At the MACE-MPA-0+D3(BJ) (machine-learned potential) level, Ag<sub>2</sub>Zn<sub>2</sub>TeO<sub>6</sub> [#12] (under 16 GPa) shows a lowest optical-branch frequency at the BZ center (negative for an imaginary mode) of 49.89 cm^-1.
According to MACE-MPA-0 (machine-learned potential), Mn<sub>2</sub>AlSi<sub>2</sub> [#164] (remark: not the ground state) has a lowest optical-branch frequency at the BZ center (negative for an imaginary mode) of 121.1 cm^-1.
At the LDA level, YAgGe<sub>2</sub>S<sub>4</sub> [#10] shows a lowest optical-branch frequency at the BZ center (negative for an imaginary mode) of -33.39 cm^-1.
In experiments on unstrained Al2O3 (corundum, R-3c), the thermal conductivity is 0.3 W/(cm K) (in the basal plane, 298 K). In experiments on unstrained Al2O3 (α (sapphire), R-3c), the thermal conductivity is 35 W/(m K) (single crystal, along c). In experiments on unstrained Al2O3 (α, R-3c), the thermal conductivity is 35 W/(m K) (ceramic, 273 K). At the r2SCAN level, alumina (Al<sub>2</sub>O<sub>3</sub>) [#160] ((0001)-plane biaxial strain: +1.5%) shows a lowest optical-branch frequency at the BZ center (negative for an imaginary mode) of 229.9 cm^-1, an average lattice thermal conductivity at 300 K of 16.77 W/(m·K), a κ<sub>lat</sub> ⊥ c at 300 K of 16.45 W/(m·K), a lattice contribution to the c-axis thermal conductivity at 300 K of 17.41 W/(m·K) and a κ<sub>l</sub>,avg (300 K, no isotope scattering) of 16.78 W/(m·K).
According to r2SCAN, SrMg2O3 [Immm] has a lowest optical-branch frequency at the BZ center (negative for an imaginary mode) of 112.9 cm^-1, an average high-frequency dielectric constant of 3.274 and a mean long-wavelength refractive index of 1.810.
At the r2SCAN level, InGa<sub>3</sub>AsBi<sub>3</sub> [#38] (lattice fixed to that of InAl<sub>3</sub>AsBi<sub>3</sub>) shows a lowest optical-branch frequency at the BZ center (negative for an imaginary mode) of 30.89 cm^-1.
At the PET-MAD-S 1.6 (machine-learned potential) level, Cs<sub>3</sub>RbS<sub>2</sub> [#115] shows a lowest optical-branch frequency at the BZ center (negative for an imaginary mode) of 37.97 cm^-1.
According to PBEsol, LaYV<sub>2</sub>O<sub>8</sub> [#119] (under 12 GPa) has a lowest optical-branch frequency at the BZ center (negative for an imaginary mode) of -93.55 cm^-1, an average high-frequency dielectric constant of 4.472, a mean long-wavelength refractive index of 2.115 and a Δn (n<sub>e</sub> − n<sub>o</sub>) of 0.197.
At the Stillinger-Weber (force field) level, HgZn<sub>5</sub>S<sub>4</sub>Te<sub>2</sub> [#146] (under +1.5% shear between [11-20] and [0001]) shows a lowest optical-branch frequency at the BZ center (negative for an imaginary mode) of 72.73 cm^-1.
At the MACE-MPA-0 (machine-learned potential) level, Rh<sub>5</sub>Ni [#123] (+2% [001] uniaxial strain) shows a lowest optical-branch frequency at the BZ center (negative for an imaginary mode) of 90.01 cm^-1.
According to GFN1-xTB (tight binding), Pb<sub>5</sub>Se<sub>3</sub>Te<sub>2</sub> [#71] (under 4 GPa) has a lowest optical-branch frequency at the BZ center (negative for an imaginary mode) of -49.83 cm^-1.
According to MACE-MPA-0 (machine-learned potential), Zr<sub>2</sub>Tl [#139] has a lowest optical-branch frequency at the BZ center (negative for an imaginary mode) of 100.2 cm^-1.
At the r2SCAN level, InGaAl4P6 [P3m1, No. 156] shows a lowest optical-branch frequency at the BZ center (negative for an imaginary mode) of 47.03 cm^-1, an average lattice thermal conductivity at 300 K of 37.54 W/(m·K), a κ<sub>lat</sub> ⊥ c at 300 K of 47.85 W/(m·K) and a κ<sub>l</sub>,avg (300 K, no isotope scattering) of 37.87 W/(m·K).
At the HISS level, MoZn<sub>2</sub>Al [#123] shows a lowest optical-branch frequency at the BZ center (negative for an imaginary mode) of 175.6 cm^-1.
According to LDA, germanium dioxide (GeO<sub>2</sub>) [#164] has a lowest optical-branch frequency at the BZ center (negative for an imaginary mode) of 417.4 cm^-1.
At the PET-OMat-S (machine-learned potential) level, Nb3Mo3RuIr [Pmm2] shows a lowest optical-branch frequency at the BZ center (negative for an imaginary mode) of 105.6 cm^-1.
At the PET-OMat-S (machine-learned potential) level, B<sub>4</sub>N<sub>2</sub>PAs [#156] shows a lowest optical-branch frequency at the BZ center (negative for an imaginary mode) of 129.6 cm^-1.
At the PBEsol level, LiGaSiSe4 [I-4] shows a lowest optical-branch frequency at the BZ center (negative for an imaginary mode) of 64.33 cm^-1, an average high-frequency dielectric constant of 6.231, a mean long-wavelength refractive index of 2.496 and a Δn (n<sub>e</sub> − n<sub>o</sub>) of 0.041.
According to PET-OMat-S+D3(BJ) (machine-learned potential), calcium silicon nitride (CaSiN<sub>2</sub>) [#122] has a lowest optical-branch frequency at the BZ center (negative for an imaginary mode) of 161.2 cm^-1.
According to PBEsol, HfNb<sub>3</sub>CN<sub>3</sub> [#221] has a lowest optical-branch frequency at the BZ center (negative for an imaginary mode) of 132.4 cm^-1, an electron-phonon coupling constant λ of 1.781 and an electronic mean free path at T = 300 K of 1.818 nm.
At the PET-OMat-S (machine-learned potential) level, NaTlFe<sub>2</sub>S<sub>4</sub> [#5] shows a lowest optical-branch frequency at the BZ center (negative for an imaginary mode) of 19.39 cm^-1.
At the r2SCAN level, AlGa<sub>2</sub>Ge [#123] shows a lowest optical-branch frequency at the BZ center (negative for an imaginary mode) of -61.16 cm^-1.
According to r2SCAN, Ag3Pd [Pm-3m] has a lowest optical-branch frequency at the BZ center (negative for an imaginary mode) of 115.4 cm^-1.
According to PBEsol, Hf<sub>2</sub>Zr<sub>2</sub>CN<sub>3</sub> [#123] has a lowest optical-branch frequency at the BZ center (negative for an imaginary mode) of 151.0 cm^-1, a basal-plane resistivity due to electron-phonon scattering at 300 K of 12.81 uOhm cm, a phonon-induced electrical resistivity in the c direction at 300 K of 12.66 uOhm cm, an electron-phonon coupling constant λ of 0.547 and an electronic mean free path at T = 300 K of 7.315 nm.
At the r2SCAN level, HfTiIn [#129] shows a lowest optical-branch frequency at the BZ center (negative for an imaginary mode) of 72.36 cm^-1.
According to r2SCAN, aluminum arsenate (AlAsO<sub>4</sub>) [#4] (lattice fixed to that of AlPO<sub>4</sub>) has a lowest optical-branch frequency at the BZ center (negative for an imaginary mode) of 27.33 cm^-1.
According to PBEsol, Cd<sub>2</sub>HgZnSe<sub>3</sub>S [#25] ((001)-plane biaxial strain: -2.4%) has a lowest optical-branch frequency at the BZ center (negative for an imaginary mode) of 20.13 cm^-1.
According to r2SCAN, In2GaAsSb2 [I-4m2] has a lowest optical-branch frequency at the BZ center (negative for an imaginary mode) of 48.13 cm^-1.
At the r2SCAN+D3(BJ) level, ZrSn<sub>2</sub>S<sub>4</sub>Se<sub>2</sub> [#156] (-1.5% [11-20] uniaxial strain) shows a lowest optical-branch frequency at the BZ center (negative for an imaginary mode) of 20.84 cm^-1.
According to PET-OMAD-S (machine-learned potential), Ge<sub>5</sub>SSe<sub>2</sub>Te<sub>2</sub> [#160] has a lowest optical-branch frequency at the BZ center (negative for an imaginary mode) of 40.94 cm^-1.
According to SOGGA, Rb<sub>2</sub>CaMgAs<sub>2</sub> [#115] has a lowest optical-branch frequency at the BZ center (negative for an imaginary mode) of 63.55 cm^-1.
According to r2SCAN, SrIrGe<sub>2</sub> [#166] (+2.25% (0001) biaxial strain, out-of-plane dimension fixed) has a lowest optical-branch frequency at the BZ center (negative for an imaginary mode) of 57.22 cm^-1.